GGA-PBEsol predicts that Pt5PdCo6 (Immm) has an electronic density of states near the Fermi level (within about 0.4 eV) of 1.178 states/eV per atom, a spin polarization ratio near the Fermi energy of -57.26 % and a maximum local spin moment of 1.882 μB.
r2SCAN meta-GGA gives Fe3 Mn1 Ni7 Pt1 (Pmmm) an electronic density of states near the Fermi level (within about 0.4 eV) of 0.622 states/eV per atom, a spin polarization ratio near the Fermi energy of -51.59 %, an arithmetic mean of the Voigt and Reuss shear moduli of 91.25 GPa, a VRH Young's modulus of 237.0 GPa, a maximum local spin moment of 3.801 μB and an isotropic Poisson ratio (VRH) of 0.299.
GGA-PBEsol predicts that B2 Nb1 (P6₃/mmc) has an electronic density of states near the Fermi level (within about 0.4 eV) of 0.121 states/eV per atom, a VRH Young's modulus of 538.9 GPa, an elastic stiffness coefficient c11 of 548.5 GPa, an elastic stiffness coefficient c13 of 141.3 GPa, an elastic stiffness coefficient c33 of 626.5 GPa and an elastic stiffness coefficient c44 of 245.0 GPa. In the lab, B2 Nb1 (P6/mmm) shows a Young's modulus of 630 GPa.
r2SCAN+rVV10 gives Co3 Mo4 Rh8 Ru1 (Cm) an electronic density of states near the Fermi level (within about 0.4 eV) of 0.625 states/eV per atom, a spin polarization ratio near the Fermi energy of 3.30 % and a maximum local spin moment of 1.703 μB.
BLYP gives Se5 Sn3 Te1 Zn3 (P4mm) an electronic density of states near the Fermi level (within about 0.4 eV) of 0.197 states/eV per atom.
GGA-PBEsol gives Hf4ZrMn5 (P4/mmm) (no spin) (remark: doubtful) an electronic density of states near the Fermi level (within about 0.4 eV) of 1.489 states/eV per atom.
GGA-PBEsol predicts that Au2 Lu1 (Cmmm) (cell parameters taken from UAu₂) has an electronic density of states near the Fermi level (within about 0.4 eV) of 0.614 states/eV per atom.
revTPSS gives O7 S1 W4 (R3) an electronic density of states near the Fermi level (within about 0.4 eV) of 0.476 states/eV per atom.
r2SCAN+D3(BJ) predicts that ZrSn3Se8 (Cm) has an electronic density of states near the Fermi level (within about 0.4 eV) of 0.257 states/eV per atom.
GGA-PBEsol gives C1 Fe1 Si1 (C2/m) (spin polarization neglected) an electronic density of states near the Fermi level (within about 0.4 eV) of 0.603 states/eV per atom and a ΔE relative to the FM-initialized calculation of 19.47 meV per Fe atom.
r2SCAN meta-GGA gives Nb1 V2 W9 (Immm) (sheared by +5.4% between the [010] and [001] axes) an electronic density of states near the Fermi level (within about 0.4 eV) of 0.428 states/eV per atom, a strain energy per atom of 16.22 meV per atom and a shearing stress (τ) of 6.129 GPa.
r2SCAN meta-GGA gives Mo1 O6 Y3 (R3̄) (remark: doubtful: a missing or small moment may come from starting with too little spin, or none) an electronic density of states near the Fermi level (within about 0.4 eV) of 0.574 states/eV per atom.
r2SCAN meta-GGA gives C8 Mo1 Si6 Ti1 (R3m) (at 10 GPa) an electronic density of states near the Fermi level (within about 0.4 eV) of 0.133 states/eV per atom.
PBEsol+D3(BJ) predicts that As2 B7 In1 P6 (P3m1) (ε_biax = +0.8% in the (0001) plane) has an electronic density of states near the Fermi level (within about 0.4 eV) of 0.116 states/eV per atom.
rSCAN gives As4 Zr5 (P6₃/mcm) (cell parameters taken from Zr₅Sb₄) an electronic density of states near the Fermi level (within about 0.4 eV) of 0.603 states/eV per atom.
r2SCAN meta-GGA gives Ca3 O9 Ru1 Ti1 Zr1 (Amm2) an electronic density of states near the Fermi level (within about 0.4 eV) of 0.124 states/eV per atom, a spin polarization ratio near the Fermi energy of -90.34 % and a maximum local spin moment of 1.254 μB.
rev-vdW-DF2 gives Hf1 Ta1 Te8 Zr2 (C2/m) an electronic density of states near the Fermi level (within about 0.4 eV) of 0.451 states/eV per atom.
HSE06 hybrid DFT predicts that Al1 Mn1 (P4/mmm) (parallel spins) has an electronic density of states near the Fermi level (within about 0.4 eV) of 0.444 states/eV per atom, a spin polarization ratio near the Fermi energy of -46.27 % and a maximum local spin moment of 3.432 μB. Experiment gives Al1 Mn1 (τ, P4/mmm) an ordered moment of 1.94 μB (for Mn).
r2SCAN meta-GGA predicts that cubic ScB₁₂ has an electronic density of states near the Fermi level (within about 0.4 eV) of 0.077 states/eV per atom.
r2SCAN meta-GGA predicts that ordered Mo₀.₅W₀.₅Si₂ (P4/nmm) ((001) biaxial strain, ε∥ = +2%, ε⊥ = 0) has an electronic density of states near the Fermi level (within about 0.4 eV) of 0.098 states/eV per atom and an avg. in-plane stress (+ = tension) of 10.01 GPa.
rVV10 gives S7 Se1 Sn3 V1 (P3m1) (ε_biax = -1% in the (0001) plane) an electronic density of states near the Fermi level (within about 0.4 eV) of 0.310 states/eV per atom, a spin polarization ratio near the Fermi energy of 69.88 %, a maximum local spin moment of 1.183 μB, a strain energy per atom of 1.690 meV per atom and an avg. in-plane stress (+ = tension) of -1.209 GPa.
GGA-PBEsol gives CaIrRhO6 (P-31m) an electronic density of states near the Fermi level (within about 0.4 eV) of 0.744 states/eV per atom, a spin polarization ratio near the Fermi energy of 6.95 % and a maximum local spin moment of 0.614 μB.
GGA-PBEsol predicts that N2 Nb1 Y1 (P3m1) (ordering with P3m1 symmetry, 25% of pairs unlike) has an electronic density of states near the Fermi level (within about 0.4 eV) of 0.209 states/eV per atom and an energy per atom referenced to the P63/mmc atomic arrangement of 148.9 meV per atom.
v2-sregTM predicts that La1 Se5 (Cmcm) has an electronic density of states near the Fermi level (within about 0.4 eV) of 0.443 states/eV per atom.